Calculated properties

crystal  space group  case  theory  result
lithium indium oxide LiInO₂  P6₃/mmc  -  GW (G0W0 from PBE)  computed minimum direct band gap 3.405 eV
strontium hafnium titanium oxide Sr₃HfTi₂O₉  P4/mmm  ε_biax = +1% in the (100) plane  hybrid DFT (HSE06)  computed band gap 3.13 eV